formula	space group	system	functional	result
trigonal trimagnesium dinitride	#164	-1.5% biaxial strain in the (11-20) plane	optB88-vdW	hole mass (harmonic mean over directions) 0.411 m_e
tetragonal IrK₂Br₅	#123	-	MACE-MPA-0 (machine-learned potential)	shear modulus (Hill average) 4.52 GPa; Young's modulus (Hill average) 11.92 GPa; elastic constant C11 23.79 GPa; elastic constant C12 -0.66 GPa; elastic constant C13 3.42 GPa; elastic constant C33 44.07 GPa
tetragonal vanadium digermanide	#139	-	GGA-PBEsol	volume 14.3 Å³/atom
hexagonal PtCu₆Rh	#187	-	PET-OMat-S (machine-learned potential)	elastic constant C44 43.03 GPa; Poisson's ratio (Hill average) 0.360; longitudinal speed of sound in a polycrystal 4.603 km/s; transverse speed of sound in a polycrystal 2.150 km/s; elastic Debye temperature 308.9 K
IrTeBr	P3m1	-	rev-vdW-DF2	volume 25.5 Å³/atom
monoclinic CoRu₄WTi₂	#12	-	r²SCAN	density 10.98 g/cm³; mean distance to the nearest neighbour 2.625 Å; lattice constant a 6.821 Å; lattice constant b 8.164 Å; lattice constant c 5.251 Å; β of the conventional cell 129.8 °
trigonal Pt₂PdTi₃Si₃	#156	-	MACE-MPA-0 (machine-learned potential)	lowest optical phonon at the zone centre (negative if imaginary) 44.54 cm⁻¹
monoclinic PtPdHf₁₀	#12	on the lattice of Ti10PdPt	LDA	density of states within about 0.4 eV of the Fermi level 0.855 states/eV per atom